Within DFT-PBEsol, Ir_Al in theta-copper dialuminide in I4/mcm (remark: not checked against measurements) is found to have a lowest principal value of the elastic dipole (positive if it expands the crystal) of -8.6 eV, a middle principal value of the elastic dipole (positive if it expands the crystal) of -1.9 eV and a highest principal value of the elastic dipole (positive if it expands the crystal) of -0.7 eV.
The (101) facet of tetragonal titanium trialuminide (Al3Ti) in I4/mmm (outer planes as cut: Al/Al/Ti/Al at depths of 0.0/0.9/1.8/2.6 Å, axes: 3.8 × 3.8 × 8.6 Å) was studied in RPBE//rev-vdW-DF2 (remark: not checked against measurements), where its surface energy (at mid-range chemical potentials) equals 1.48 J/m2.
the reaction MoF6* + H* → MoF5* + HF* on the Mo(111) surface was studied in RPBE//rev-vdW-DF2 (remark: this method puts whole depositions too far uphill), where its reaction energy (each species adsorbed separately) equals -0.18 eV.
Within r²SCAN+rVV10, calcium- and zirconium-codoped wurtzite AlN, with 8.33% and 8.33% of cation sites occupied, respectively ((0001) film at +2% biaxial strain, one quasi-random Al40Ca4Zr4N48 cell) is found to have a mean Bader charge of Al of 2.49 e, a mean Bader charge of Ca of 1.44 e, a mean Bader charge of Zr of 2.31 e and a mean Bader charge of N of -2.39 e.
An O atom (bonded to 1 In, 1 Ga and 1 Zn; 2.52 Å from the defect) at an O vacancy holding one H (charge -1; as H on metal; the missing O was bonded to 1 In, 1 Ga and 2 Zn; nearest metals Ga at 1.5 Å, Zn at 1.9 Å, Zn at 2.6 Å, In at 2.7 Å and Ga at 3.6 Å) in amorphous In-Ga-Zn oxide (In:Ga:Zn = 1:3:2) was studied in HSE06 on r²SCAN geometries (remark: such values missed their lab check; a learned potential made the glass; it may ionize in a larger cell; metals trap two of the electrons, and in HSE06 such forms are almost never as stable as charge +1), where its quadrupole coupling C_Q of ¹⁷O equals 5.54 MHz.
Within DFT (r2SCAN), ZrO2 in the tetragonal P42/nmc phase with 3.12% strontium and 3.12% molybdenum substitution on the cation sublattice (stress-free, one quasi-random Zr30SrMoO64 cell) (remark: not checked against measurements) is found to have a shortest edge of the pseudocubic cell of 5.109 Å, a middle edge of the pseudocubic cell of 5.119 Å and a longest edge of the pseudocubic cell of 5.245 Å.
Within hybrid DFT (HSE06), a substitutional chlorine impurity (Cl_O) in an amorphous oxide of In and Ga in the atomic ratio 2:1 (at an O site originally bonded to In at 2.16 Å, In at 2.17 Å, In at 2.25 Å, In at 2.30 Å) (remark: a learned potential made the glass; not checked against measurements; one site in one model; may include the glass's own relaxation) is found to have a transition level below conduction band (+1/-1) of -1.22 eV.
Within DFT (LDA), polar orthorhombic (Pca21) Hf0.5Zr0.5O2 with Ti on 6.25% of the cation sites (clamped to the polar phase's (111) plane at -3% biaxial strain, in its own lowest orientation, one quasi-random Hf15Zr15Ti2O64 cell) (remark: not checked against measurements) is found to have an energy relative to the polar Pca21 film of -0.8 meV per formula unit.
Within HSE06 on r²SCAN geometries, a Zn atom (neighbours O at 1.90, 1.91 and 2.06 Å; nearest metal Zn at 2.86 Å; 1.9 Å from the defect) at an O vacancy (charge +1; the missing O was bonded to 1 In and 2 Zn; nearest metals Zn at 1.9 Å, In at 2.0 Å, Zn at 2.9 Å, Zn at 3.3 Å and Zn at 3.4 Å) in amorphous indium-zinc oxide (1:2 In:Zn) (remark: a learned potential made the glass; it may ionize in a larger cell; this form is never the stable one in HSE06) is found to have a net s spin on the atom (in its PAW sphere) of 0.024 electrons, a net p spin on the atom (in its PAW sphere) of 0.029 electrons and a net d spin on the atom (in its PAW sphere) of 0.011 electrons.
single Re atom on freestanding pristine monolayer 1H-WSe2 (at the transition state for passing through) was studied in r²SCAN+rVV10, where its deformation energy of the sheet equals 3.05 eV.
Within scalar-relativistic r²SCAN, a neutral La atom interacting with a neutral Bi atom in vacuum (lowest electronic state found, positive if the Bi end is positive) is found to have a dipole moment (0.4 Å apart) of 1.59 D, a dipole moment (0.45 Å apart) of 2.39 D, a dipole moment (0.5 Å apart) of 2.20 D, a dipole moment (0.6 Å apart) of 0.01 D, a dipole moment (0.7 Å apart) of 0.78 D and a dipole moment (0.8 Å apart) of 1.08 D.
The etch step (*Si)SiH2Cl + HCl(g) → *SiH + SiH2Cl2(g) (HCl breaking the last Si-Si back bond) on Si(111) with a monolayer of H (one on each outermost Si atom) (1.15 nm² cell) was studied in HSE06-D3(BJ)//r²SCAN+rVV10 (remark: r2SCAN+rVV10 missed its lab check on barriers), where its activation barrier (from the adsorbed state) equals 1.57 eV, its transition-state energy (relative to the separated reactants) equals 1.32 eV and its reverse barrier (from the adsorbed products) equals 2.05 eV.
the gas-phase dissociative ionization e⁻ + BH(OMe)2 → BH(OMe) + OCH3⁺ (rearranged) + 2 e⁻ was studied in CCSD(T)//ωB97X-D3(BJ) (remark: not checked against measurements), where its thermochemical threshold energy at 0 K equals 12.99 eV.
The reaction O-SiH(NMe2)2* → O-SiH(NMeCH2)* + HNMe2 (hydrogen transfer between ligands; following O-H* + SiH(NMe2)3 → O-SiH(NMe2)2* + HNMe2; the grafted Si is bonded to one O of the surface) on amorphous SiO2 with 4.1 OH groups per square nanometer (1.45 nm² cell) was studied in transition-state theory on ωB97M-V//r²SCAN+rVV10 with a CCSD(T) cluster correction (remark: not checked against measurements; one patch of a glass that a learned potential made; the products lie above the transition state), where its log10 of the rate constant of crossing the barrier in s⁻¹ (100 °C) equals -21.7, its log10 of the rate constant of crossing the barrier in s⁻¹ (200 °C) equals -14.3, its log10 of the rate constant of crossing the barrier in s⁻¹ (300 °C) equals -9.5 and its log10 of the rate constant of crossing the barrier in s⁻¹ (400 °C) equals -6.1.
Within RPBE, an ordered alloy with S substituting for 1 of 8 P atoms in indium phosphide (InP) in F-43m (neutral In8P7S cell of symmetry F-43m, in shear on (111) along [11-2], other stresses relaxed) is found to have a true shear stress (at 21% shear strain) of 2.45 GPa, a true shear stress (at 24.5% shear strain) of 2.59 GPa, a true shear stress (at 28% shear strain) of 2.72 GPa, a true shear stress (at 31.5% shear strain) of 2.86 GPa, a true shear stress (at 35% shear strain) of 2.96 GPa and a true shear stress (at 38.5% shear strain) of 3.04 GPa.
Within transition-state theory on optB88-vdW//r²SCAN+rVV10, trimethylaluminium adsorbed on a full inhibitor layer of acetic acid (bound by AcOH + OH* → C2H3O2* + H2O; 5.4 per nm²) on amorphous Al2O3 surface bearing 7.2 OH groups per nm² (1.11 nm² cell) (remark: not checked against measurements; one patch of a glass that a learned potential made; the reference layer relaxed to a lower form; the slab has a lower form; with estimated vibrations) is found to have a Arrhenius activation energy of molecular desorption (250 °C) of 1.27 eV, a log10 of the rate constant of molecular desorption in s⁻¹ (150 °C) of 3.8, a log10 of the rate constant of molecular desorption in s⁻¹ (250 °C) of 6.7 and a log10 of the rate constant of molecular desorption in s⁻¹ (350 °C) of 8.7.
Within LAK on r²SCAN geometries, an In atom (bonded to 5 O at 2.09 to 2.26 Å) in amorphous indium-zinc oxide (1:5 In:Zn) (defect-free, quenched sample 2) (remark: such values missed their lab check, which had only other elements; a learned potential made the glass; the sign means little, as η is near 1) is found to have a quadrupole coupling C_Q of ¹¹⁵In of 173 MHz.
A Ga atom (bonded to 4 O and 1 H; to 4 O without the defect; 2.11 Å from the defect) at interstitial H (charge -1; as H on metal; nearest metals In at 2.0 Å, Ga at 2.1 Å, In at 2.2 Å, Ga at 2.6 Å and Ga at 3.0 Å) in amorphous indium gallium zinc oxide with an atomic ratio of In:Ga:Zn = 2:2:1 was studied in LAK on r²SCAN geometries (remark: such values missed their lab check; a learned potential made the glass; usually not the lowest form at this charge), where its quadrupole coupling C_Q of ⁷¹Ga equals -15.8 MHz.
A Zn atom (bonded to 4 O at 1.89 to 2.08 Å) in low-density a-InGaZnO4 model with ρ = 5.53 g·cm⁻³ (defect-free, quenched sample 7) was studied in HSE06 on r²SCAN geometries (remark: such values missed their lab check; a learned potential made the glass), where its quadrupole coupling C_Q of ⁶⁷Zn equals 22.2 MHz.
The reaction Si-O + NH3 → Si-NH2 + H-O of one molecule with one Si-O bond in amorphous Si4O5N2 (at one 1.61 Å bond picked as typical, with the attacked Si bonded to 3 O and 1 N, and the leaving O to 2 Si at an angle of 149° to the bond, in the product) was studied in r²SCAN+rVV10 (remark: a learned potential made the glass; other bonds change too), where its Bader charge of the attacked Si equals 3.20 e, its Bader charge of the leaving O equals -1.42 e, its Bader charge of the molecule's N equals -1.69 e and its Bader charge of the transferred H equals 0.61 e.
CHCF2* → CCF2* + H* on Ir(111) was studied in RPBE//rev-vdW-DF2, where its activation barrier from the adsorbed reactant equals 0.44 eV.
The H_i-Ge_Si associate in beta-silicon nitride (charge +1, atom: Ge with 4 N at 1.79 to 1.92 Å, part of the defect) was studied in HSE06 ΔSCF on r²SCAN geometries (remark: such values missed their lab check), where its core-level Ge 2p binding-energy shift (relative to Ge on Si's site at charge 0) equals 0.92 eV.
C_Al in cubic aluminum antimonide (charge +1, no free-carrier scattering, 1e20 defects/cm³) was studied in PBEsol (partly with r²SCAN force constants) + T-matrix and Boltzmann transport (remark: the same calculation in r2SCAN missed its lab check on dopants that give free carriers), where its lattice thermal conductivity at 300 K (with only the defect's mass change) equals 39.7 W/(m K).
the gas-phase reaction Ru(C2H5)Cp(CO) + HOSiH2OSiH2OH → RuH(OSiH2OSiH2OH)(C2H5)Cp(CO) (second reactant: a molecular model of a pair of neighbouring silanols; surface modeled: silica) was studied in transition-state theory with Eckart tunneling on r²SCAN-D4//ωB97X-D3(BJ) (remark: not checked against measurements; a proton relay through the neighboring OH wasn't searched, and can be far lower), where its log10 of the rate constant in cm³ molecule⁻¹ s⁻¹ (100 °C, high-pressure limit) equals -23.4, its log10 of the rate constant in cm³ molecule⁻¹ s⁻¹ (200 °C, high-pressure limit) equals -22.1, its log10 of the rate constant in cm³ molecule⁻¹ s⁻¹ (300 °C, high-pressure limit) equals -21.1 and its log10 of the rate constant in cm³ molecule⁻¹ s⁻¹ (400 °C, high-pressure limit) equals -20.5.
Within HSE06-D3(BJ)//r²SCAN+rVV10, the reaction O-H* + HfCpCl3 → O-Hf(C5H5)Cl2* + HCl (HfCpCl3 = trichloro(cyclopentadienyl)hafnium) on hydroxylated monoclinic ZrO2(-111), with 4.5 bridging OH per nm² (1.33 nm² cell) (remark: r2SCAN+rVV10 missed its lab check on barriers; a higher saddle may lie on the way; an unconfirmed saddle; includes a rearrangement of the surface) is found to have an activation barrier (from the adsorbed state) of 1.63 eV.
Within B2GP-PLYP-D3(BJ)//ωB97X-D3(BJ), the gas-phase ion-pair formation e⁻ + BCl2(NH2) → BCl(NH2)⁺ + Cl⁻ + e⁻ (remark: not checked against measurements) is found to have a thermochemical threshold energy at 0 K of 8.40 eV.
Sc-substituted wurtzite AlN (33.3% cation-site substitution) ((0001) film at -3% biaxial strain, one quasi-random Al32Sc16N48 cell) was studied in HSE06 on r²SCAN+rVV10 geometries (remark: this method missed its lab check), where its calculated band gap (counting any defect levels) equals 4.86 eV.
Within transition-state theory on optB88-vdW//r²SCAN+rVV10, the reaction [CH3O]* + Ru(dmbd)(CO)3 → [CH3O]Ru(dmbd)(CO)2* + CO (Ru(dmbd)(CO)3 = tricarbonyl(2,3-dimethylbutadiene)ruthenium) at a full inhibitor layer of trimethoxy(propyl)silane (bound by Si(nPr)(OMe)3 → SiC5H13O2* + CH3O*; 1.7 per nm²) on bare TiN(100) (1.78 nm² cell, gas at 10 Pa) (remark: not checked against measurements; its electronic state is in doubt; with estimated vibrations) is found to have a Arrhenius activation energy of the reaction from the adsorbed state (250 °C) of 2.37 eV and a log10 of the rate constant of the reaction from the adsorbed state in s⁻¹ (250 °C) of -11.0.
the gas-phase ligand exchange ScCl3 + BH3 → ScHCl2 + BH2Cl was studied in collision-limit rate theory on r²SCAN-D4//ωB97X-D3(BJ) (remark: not checked against measurements; no saddle was found, and the real rate may be far lower), where its log10 of an upper bound on the rate constant in cm³ molecule⁻¹ s⁻¹ (100 °C, high-pressure limit) equals -25.7, its log10 of an upper bound on the rate constant in cm³ molecule⁻¹ s⁻¹ (200 °C, high-pressure limit) equals -21.9, its log10 of an upper bound on the rate constant in cm³ molecule⁻¹ s⁻¹ (300 °C, high-pressure limit) equals -19.3 and its log10 of an upper bound on the rate constant in cm³ molecule⁻¹ s⁻¹ (400 °C, high-pressure limit) equals -17.6.
the 1st TS of Y-O scission in Y2O3 wet etching (etchant HCl, water solvent, cluster model Y(OH)2(H2O)-OY(OH)2(H2O)) (3 further explicit waters, etchant at 1 mol/L, its parts already together, a path on which the metal first binds the new group; at this point: Y-Cl forms) was studied in ωB97M-V/SMD//B3LYP-D4, where its Y-O Wiberg bond order (bond to the leaving group) equals 0.42, its intrinsic atomic orbital charge on the central Y equals 1.34 e, its intrinsic atomic orbital charge on the leaving O equals -0.85 e and its Y-Cl Wiberg bond order (forming bond) equals 0.19.
Within DFT (LDA), boron- and yttrium-codoped wurtzite AlN, with 16.7% and 16.7% of cation sites occupied, respectively (stress-free, one quasi-random Al32B8Y8N48 cell) is found to have a static permittivity perpendicular to c (at fixed strain) of 11.36 and a static permittivity along c (at fixed strain) of 13.79.
the gas-phase reaction Ti(NMe2)4 + H2 → TiH(NMe2)3 + HNMe2 was studied in transition-state theory on CCSD(T)//PBE0-D3(BJ) (remark: not checked against measurements), where its log10 of the rate per molecule in s⁻¹ under 100 Pa of the co-reactant (200 °C) equals -9.1, its log10 of the rate per molecule in s⁻¹ under 100 Pa of the co-reactant (300 °C) equals -6.9 and its log10 of the rate per molecule in s⁻¹ under 100 Pa of the co-reactant (400 °C) equals -5.4.